Computed values

Formula; Space group; Case; Functional; Remark; Result
unsupported 8-cation-layer (011) slab cleaved from ferroelectric o-ZrO₂ (Pca21); -; polar axis c, with 1 × (O²⁻ added on the positive face and O²⁻ taken off on the negative face) per 38 Å² cell; r²SCAN+rVV10; "not checked against measurements; it may have no barrier to the lower form; only metastable"; "mean bond length in cation layer 1 (counted from the polarization's positive face) 2.020 Å; mean bond length in cation layer 2 (counted from the polarization's positive face) 2.129 Å; mean bond length in cation layer 3 (counted from the polarization's positive face) 2.168 Å; mean bond length in cation layer 4 (counted from the polarization's positive face) 2.169 Å; mean bond length in cation layer 5 (counted from the polarization's positive face) 2.163 Å; mean bond length in cation layer 6 (counted from the polarization's positive face) 2.142 Å"
first transition state in the aqueous cleavage of the Si-N bond of SiF3-NHSiH3 (a cluster model of silicon nitride) by water; -; "3 further explicit waters, in pure water, associative path; at this point: Si-O forms"; B3LYP-D4/C-PCM; -; "Si-N distance (bond to the leaving group) 1.673 Å; magnitude of the imaginary frequency 44 cm-1; Si-O distance (forming bond) 2.577 Å; angle between the forming bond and the bond to the leaving group 80 degrees"
extra Rh atom in amorphous hydrogenated SiC (SiC:H) containing 42% H; -; most stable site in each amorphous cell, cell-averaged; PBEsol on r²SCAN geometries; "not checked against measurements; the glass is a bond-switching model; charge or spin leaves the guest in some cells; a charge between them is left out, as it didn't stay on the guest; inside a band"; transition level above valence band (+3/+1) -0.67 eV
germanium-doped wurtzite AlN (18.8% of the cation sites) with 6.25% compensating cation vacancies; -; 0 GPa, Al₃₆Ge₉N₄₈ quasirandom supercell, single configuration; DFT (LDA); -; longitudinal sound speed along c at open circuit 9.57 km/s
OH-terminated amorphous SiO₂ (4.1 OH nm⁻²); -; B atom (bonded to 3 H, and to O of the surface) of intact adsorbed BH3, coverage 0.69 × 10¹⁴ cm⁻²; r²SCAN+rVV10; "one small patch, and a learned potential made the glass; the surface is metastable, as it has a lower form; at best metastable, as a reacted form is lower"; "shortest bond length B-H 1.20 Å; longest bond length B-H 1.23 Å; bond length B-O (to the surface) 1.65 Å; height above the adsorbate-free surface's top heavy atom 1.2 Å"
bond scission of adsorbed SiHN(CH₃)₂ that gives N(CH₃)₂* and SiH* on the Si-terminated (101̄2) surface of TaSi₂; -; -; harmonic transition-state theory on RPBE//rev-vdW-DF2; -; "log10 of the forward rate constant in s⁻¹ (200 °C) 10.8; log10 of the forward rate constant in s⁻¹ (300 °C) 11.2; log10 of the forward rate constant in s⁻¹ (400 °C) 11.5; log10 of the backward rate constant in s⁻¹ (300 °C, per site at unit coverages) 9.0"
SiHF on Ir(211); -; -; rev-vdW-DF2; "this method missed its lab check; some starts fell apart, so it may be short-lived"; formation energy (against HF(g), SiH4(g) and H2(g)) -3.18 eV
HCO* → CO* + H* on Rh(111); -; -; rev-vdW-DF2; not checked against measurements; reaction energy (each species adsorbed separately) -1.08 eV
a free-standing (001) film of 6 cation layers cut from polar orthorhombic (Pca21) HfO2; -; polar axis c, 1×2 cell, with 2 × (OH⁻ added on the positive face and H⁺ added on the negative face), doped with 2 Sc for Hf and 1 O vacancy per 52 Å² cell, dopants in the outermost cation layer at the polarization's negative face; r²SCAN+rVV10; "not checked against measurements; sensitive to the arrangement of H; the k-mesh can miss a band edge"; "ionisation energy (polarization's positive face) 6.71 eV; ionisation energy (polarization's negative face) 5.60 eV; electron affinity (polarization's positive face) 2.87 eV; electron affinity (polarization's negative face) 1.76 eV; computed band gap (counting any surface states) 3.84 eV"
gas-phase reaction PCl2(NHMe) → PCl2 + NHMe; -; -; PBE0-D3(BJ); not checked against measurements; "bond dissociation enthalpy at 298 K 311.5 kJ/mol; reaction entropy at 298 K and 1 bar 173 J/(mol K)"
HfO₂ in the tetragonal P42/nmc phase with 18.8% tin substitution on the cation sublattice; -; 0 GPa, Hf₂₆Sn₆O₆₄ quasirandom supercell, single configuration; DFT-PBEsol; "not checked against measurements; the tetragonal cell is distorted, and is tetragonal only on average"; "shortest edge of the pseudocubic cell 5.057 Å; middle edge of the pseudocubic cell 5.073 Å; longest edge of the pseudocubic cell 5.236 Å"
CH₃CH(CH₃)NH₂* → CH₃CH(CH₃)NH* + H* on the Si-terminated CoSi₂(111) surface; -; -; r²SCAN+rVV10//rev-vdW-DF2; the same calculation in rev-vdW-DF2 missed its lab check; "activation barrier from the adsorbed reactant 0.98 eV; energy of the transition state relative to the gas-phase reactant -0.48 eV"
4H-SiC; -; complex formed by a N dopant on a C site and an O dopant on a C site, 4H polytype, +1 charge state, C site with 4 Si neighbors at 1.89 Å; DFT-r2SCAN; such values missed their lab check; initial-state C 1s binding-energy shift from the perfect crystal (one atom 4.8 Å from the defect's centre) 0.66 eV
single Mo atom adsorbed on Cu(111) at a biaxial strain of −3%; -; -; DFT-PBEsol; not checked against measurements; hopping diffusion barrier in the easiest direction 0.016 eV
the reaction CH3CH2C* → CH3CHC* + H* on Ru/Si-terminated CsCl-type RuSi(110); -; -; harmonic transition-state theory on RPBE//rev-vdW-DF2; -; "log10 of the forward rate constant in s⁻¹ (200 °C) 8.4; log10 of the forward rate constant in s⁻¹ (300 °C) 9.1; log10 of the forward rate constant in s⁻¹ (400 °C) 9.7; log10 of the backward rate constant in s⁻¹ (300 °C, per site at unit coverages) 9.5"
near-interfacial V_O defect with one F atom added, a-Al₂O₃ on a-InGaZn₄O₇; -; at a depth of 2.2 Å in amorphous InGaZn₄O₇ from interface 1; DFT-r2SCAN; "one site in one model; a lower structure may be missing; not checked against measurements"; "binding energy (positive if bound) relative to interstitial F 7.0 Å into the amorphous InGaZn4O7 (Fermi level at the VBM of amorphous InGaZn4O7) 2.09 eV; binding energy (positive if bound) relative to interstitial F 7.0 Å into the amorphous InGaZn4O7 (Fermi level at mid-gap of amorphous InGaZn4O7) 2.09 eV"
Ag substituting for one Ta atom at a depth of 4.0 Å in Al-terminated Al₃Ta(110); -; -; RPBE on rescaled rev-vdW-DF2 geometries; the same calculation in rev-vdW-DF2 missed its lab check on pure metals; substitution energy (Ag taken from solid Ag, Ta returned to solid Ta) 1.60 eV
diamond cubic Si; Fd-3m; Al on Si's site next to Au on Si's site, net spin 2 μB at charge 0 and 1 μB at charge -1; DFT-HSE06; the spin is unsure; "transition level above valence band (0/-1) 0.58 eV; transition level below conduction band (0/-1) 0.56 eV"
Me-amd* + N₂H₄* → HMe-amd* + NH₂NH* on the Ru(0001) surface; -; HMe-amd: N,N'-dimethylacetamidine, Me-amd: N,N'-dimethylacetamidinate; rev-vdW-DF2; this method missed its lab check; activation barrier from the separately adsorbed reactants 0.53 eV
gas-phase dissociative ionization e⁻ + THF → C4H7O (SMILES [CH]1CCCO1) + H⁺ + 2 e⁻; -; parent molecule: tetrahydrofuran; ωB97M-V//ωB97X-D3(BJ); -; thermochemical threshold energy at 0 K 17.37 eV
W (110), bare; -; "reaction HfCl4 → HfCl3* + Cl* at a full inhibitor layer of p-toluidine (bound by toluidine → C7H8N* + ½ H2; 2.0 per nm²), lateral cell area 1.48 nm², under 10 Pa of gas"; transition-state theory on r²SCAN+rVV10; "not checked against measurements; an unconfirmed saddle; the product can fall back, so it assumes a further step that takes 1 s; with estimated vibrations"; "log10 of the net rate per site in s⁻¹, ignoring competing reactions (150 °C) -7.0; log10 of the net rate per site in s⁻¹, ignoring competing reactions (250 °C) -6.9; log10 of the net rate per site in s⁻¹, ignoring competing reactions (350 °C) -8.0"
the gas-phase reaction LaH3 + NH3 → LaH2(NH2) + H2; -; -; ωB97M(2)//PBE0-D3(BJ); not checked against measurements; reaction enthalpy at 298 K -108.5 kJ/mol
MoPt; Pmma; averaged over orientations, single crystal with fully diffuse surfaces; r²SCAN + SOC + a Boltzmann size-effect model; "not checked against measurements; its bulk resistivity comes from a calculation that missed its lab check"; "square-wire resistivity at 295 K (5 nm wide) 52.3 μΩ cm; square-wire resistivity at 295 K (10 nm wide) 38.1 μΩ cm; square-wire resistivity at 295 K (20 nm wide) 31.1 μΩ cm; square-wire resistivity at 295 K (50 nm wide) 27.1 μΩ cm"
decomposition of C₂H₂* to CHC* + H* over Al/Ni-terminated NiAl(110) in the presence of preadsorbed atomic iodine (3.2 atoms/nm²); -; in-plane cell area 0.94 nm²; RPBE//rev-vdW-DF2; not checked against measurements; reaction energy (each species adsorbed separately) 0.67 eV